1. a-GaZnO (Ga:Zn = 1:1), O atom (bonded to 2 Ga and 1 Zn; to 2 Ga and 2 Zn without the defect; 2.70 Å from the defect) at an O vacancy (charge +2; the missing O was bonded to 2 Ga and 1 Zn; nearest metals Ga at 2.0 Å, Ga at 2.4 Å, Zn at 2.7 Å, Ga at 3.5 Å and Ga at 3.7 Å): r2SCAN meta-GGA (remark: not checked against measurements; a learned potential made the glass; without the cell's charged background, about 0.2 eV higher per unit of positive charge; with the core hole its sign may differ) initial-state contribution to the O 1s binding energy shift from the average over O atoms in the defect-free film 0.04 eV, defect-induced initial-state shift in the O 1s binding energy of the same atom 0.00 eV
2. the gas-phase protolysis SnH(CH3)3 + H2 → SnH2(CH3)2 + CH4: ωB97X-D3(BJ) ΔS‡(298 K, 1 bar) relative to separated reactants on the singlet surface -115.7 J/(mol K), ZPE correction to the singlet barrier height measured from the isolated reactants 6.5 kJ/mol
3. free-standing h-BN monolayer with one B vacancy and one Ar atom on its surface, at the penetration transition state: r2SCAN+rVV10 pore dilation, mean in-plane movement of the nearest N atoms away from the guest 0.32 Å
4. β-Si3N4, Si-site Hf adjacent to a Si antisite on the N site, charge -2, spin 1/2, on the N site with 3 Si at a mean 1.74 Å, about C1 symmetry, nucleus: Si with 1 N at 2.21 Å and 2 Si at 2.39 to 2.46 Å, part of the defect and with the most spin: HSE06 hybrid DFT (remark: the isotropic part lacks core polarization) ²⁹Si HFC Axx (principal value of smallest magnitude) 50.2 MHz, ²⁹Si A-tensor principal component of second-largest magnitude 57.9 MHz, largest-magnitude principal component of A(²⁹Si) -101 MHz
5. θ-TaN(0001) with 1 ML NH on the bulk-continuation N sites, reaction N-Ta(NMe2)4* + N → N-Ta(NMe2)3(NMeCH2)* + NH (hydrogen abstraction by a radical; following N-H* + Ta(NMe2)5 → N-Ta(NMe2)4* + HNMe2; the grafted Ta is bonded to one N of the surface), 0.89 nm² slab cell: transition-state theory on rev-vdW-DF2//r2SCAN+rVV10 (remark: not checked against measurements; its electronic state is in doubt) log10 k (s⁻¹) for barrier crossing from the adsorbed state, 300 °C 8.8, log10 k (s⁻¹) for barrier crossing from the adsorbed state, 400 °C 9.4
6. NiSi2 (Fm-3m), Ir migration by the interstitial mechanism: r2SCAN meta-GGA QTAIM charge of Ir in the ground-state configuration -2.28 e, μ(Ir) in the lowest-energy state 0 μ_B, relaxation volume in the lowest-energy state 12.4 Å^3, minimum Ir-Si distance in the ground state 2.42 Å, minimum Ir-Ni distance in the ground state 2.81 Å
7. amorphous TaN with one added Ag atom, relaxed from the largest voids, site-averaged: PBEsol on r2SCAN geometries (remark: the same calculation in r2SCAN missed its lab check; a learned potential made the glass; the glass settled further at some sites; an estimate, as the glass settled further at some sites; single hops understate the barrier to diffusion) solution energy at the saddle point of the lowest-barrier hop, relative to bulk Ag 4.33 eV
8. amorphous ZrO2 layer between (001)-oriented TiN electrodes with an additional 5.2 oxygen atoms per square nanometre, added O atom (bonded to 5 Ti at 2.00 to 2.31 Å; in the electrode's outer plane) at O on N's site (in the electrode's outer plane) in a stack: r2SCAN meta-GGA (remark: one small model of the interface) oxygen net charge from Bader partitioning of the ground-state density -1.34 e
9. a-InZnO (In:Zn = 2:1), O atom (bonded to 3 In and 1 Zn at 2.07 to 2.21 Å), non-defective cell, melt-quench realization 6: HSE06 on r2SCAN geometries (remark: such values missed their lab check; a learned potential made the glass) ¹⁷O NMR quadrupolar coupling parameter C_Q -2.77 MHz
10. oxygen interstitial close to the amorphous ZrO2/amorphous Al2O3 interface, host a-ZrO2, depth from interface 1: 5.3 Å, bonded neighbors: 3 Zr at q = +2, 3 Zr at q = -2: r2SCAN meta-GGA (remark: one site in one model; a metastable level in HSE06; the glass itself may hold the carrier; not converged with the cell's size; its depth differs with its charge; the same calculation in HSE06 missed its lab check) E(-1/-2) − EV, with EV of amorphous ZrO2 0.88 eV
11. AlN in the NaCl (B1) structure containing 25% yttrium on the metal sites, relaxed lattice parameters and positions (zero stress), one Al36Y12N48 SQS, no configurational averaging: GGA-PBEsol (remark: the same calculation in r2SCAN+rVV10 missed its lab check) total energy difference with respect to the wurtzite phase 166.2 meV per formula unit
12. a-GaZnO (Ga:Zn = 2:1), O atom (neighbours Ga at 1.84 Å (which has 4 O), Ga at 1.88 Å (4 O), Ga at 1.92 Å (5 O); 1.85 Å from the defect) at an O vacancy (charge +2; the missing O was bonded to 2 Ga and 1 Zn; nearest metals Ga at 1.9 Å, Ga at 2.2 Å, Zn at 2.5 Å, Ga at 3.4 Å and Ga at 3.5 Å): LAK ΔSCF on r2SCAN geometries (remark: not checked against measurements; a learned potential made the glass; without the cell's charged background, about 0.2 eV higher per unit of positive charge) O 1s core-level shift (CLS) from the mean O binding energy in the pristine film 1.29 eV
13. Mo (Im-3m), Cl-F pair (Cl on Mo's site and F off-centre on a vacant Mo site), 108-site supercell, 2.53 Å apart, on lattice sites 3.15 Å apart, sharing no host neighbours, F beside 4 Mo: PBEsol on rescaled r2SCAN geometries (remark: the same calculation in r2SCAN missed its lab check on indium's pairs in Cu and Ag; may include binding to the vacancy beside F; the interaction reaches far, so further shells and periodic images may matter) binding energy (positive for attraction) 0.999 eV
14. zinc blende GaP, P-site S adjacent to H at an interstitial site, charge 0, atom: Ga with 1 H at 1.62 Å and 3 P at 2.33 Å, 1.6 Å from the defect: r2SCAN meta-GGA QTAIM atomic charge of Ga in the ground state 0.84 e, shift in the QTAIM atomic charge of Ga from its value in the defect-free crystal 0.04 e
15. HfBr on Hf/N-terminated HfN(100): rev-vdW-DF2 (remark: this method missed its lab check) E_form (ref. Hf(s), HBr(g), H2(g)) -0.84 eV
16. cleavage of CCHCC* into CHCC* and C* on Al/Cu-terminated θ-CuAl2(101): optB88-vdW//rev-vdW-DF2 (remark: the same calculation in rev-vdW-DF2 missed its lab check; the surface itself rearranges) ETS − EIS, with the adsorbed reactant as initial state 0.96 eV
17. reaction Rh(acac)(cod)* → Rh(acac)* + cod* on Rh(111) precovered with 10.2 H per nm², 1.57 nm² cell, acac: acetylacetonate, cod: 1,5-cyclooctadiene: harmonic transition-state theory on RPBE//rev-vdW-DF2 (remark: only an estimate, as no saddle converged; may be too fast, as any rise to the separated fragments isn't counted) log10(sr) at 300 °C, with sr the reactive sticking coefficient without blocking by the layer -24.5
18. C-type Sc2O3, O-site N adjacent to a vacancy on the Sc sublattice, ground-state configuration in each charge state: HSE06 hybrid DFT (remark: not checked against measurements) ΔEf (q = +4, EF = E_VBM) at a hydrostatic volume change ΔV/V0 = -1.5% 188 meV, ΔEf (q = +4, EF = E_VBM) at a hydrostatic volume change ΔV/V0 = +1.5% -210 meV, formation enthalpy change of the defect in charge state +4 with uniaxial loading along [110] to -1% strain, preferred orientation, Fermi energy at the valence-band edge 52 meV, formation enthalpy change of the defect in charge state +4 with uniaxial loading along [110] to +1% strain, preferred orientation, Fermi energy at the valence-band edge -73 meV
19. Si–Si bond cleavage in the silicon cluster model Si(SiH3)2F-SiH3 by OH⁻ in the presence of N(CH3)4⁺ in aqueous solution, 3 additional explicit water molecules, 1 M preassociated etchant, associative pathway: ωB97M-V/SMD//B3LYP-D4 (remark: this method missed its lab check) ΔG of the reactant complex vs. separated reactants (25 °C) 14.6 kJ/mol, relative Gibbs energy of the intermediate adduct (25 °C, separated reactants taken as zero) -15.0 kJ/mol, G_rel(TS2) for Si-Si scission and H transfer (T = 25 °C, isolated reactants = 0) 10.7 kJ/mol, Gibbs energy ΔG of the post-reactive complex relative to the reactants at infinite separation (25 °C) -108.2 kJ/mol
20. amorphous oxide with a metal composition of In:Ga:Zn = 2:3:1, In atom (bonded to 6 O at 2.12 to 2.31 Å), non-defective cell, melt-quench realization 4: r2SCAN meta-GGA (remark: such values missed their lab check, which had only other elements; a learned potential made the glass; the sign means little, as η is near 1) nuclear quadrupole interaction constant C_Q(¹¹⁵In) -133 MHz, η (EFG) 0.96
21. SiCl(CH3)3 + CH3CH2OH → Si(CH3)3(OCH2CH3) + HCl TS (protolysis, gas phase), reaction path with 2S+1 = 1: ωB97X-D3(BJ) interatomic distance R(H-Cl) of the incipient bond 2.02 Å, Mayer bond order of the forming H-Cl bond 0.15
22. a Si dangling bond (backed by three N) with P in place of the Si near the interface of Si3N4 on the polar faces of Al0.25Ga0.75N, 1.0 Å into the amorphous Si3N4 from interface 2, the N face, (000-1), of Al0.25Ga0.75N against Si3N4: HSE06 hybrid DFT (remark: one site in one model) net spin polarization N↑ − N↓ in charge state -2 0.00 μ_B, minimum bond length at the P atom (P–N bond), charge state -2 1.817 Å, q_IAO(P), charge state -2 0.17 e
23. Ge–Si bond cleavage in Ge(SiH3)(OH)2-SiH3 (a cluster model of SiGe) by OH⁻ in aqueous solution, no additional explicit waters, 1 M etchant, associative pathway: ωB97M-V/C-PCM//B3LYP-D4 (remark: this method missed its lab check; with so few waters the separated reactants lie too high, so the etchant seems too reactive) Gibbs energy ΔG of the post-reactive complex relative to the reactants at infinite separation (25 °C) -60.3 kJ/mol
24. transition state of the gas-phase silylation MnCp2 + SiH4 → Mn(SiH3)Cp + CpH, sextet path: ωB97X-D3(BJ) unsigned imaginary frequency νi 1390 cm⁻¹, length of the additional Mn-H bond between the two reactants 2.15 Å, Mayer bond order of the additional Mn–H bond between the two reactants 0.12, Hirshfeld group charge Q of the atoms originating from the first reactant 0.09 e, spin density summed over the first reactant's atoms 4.93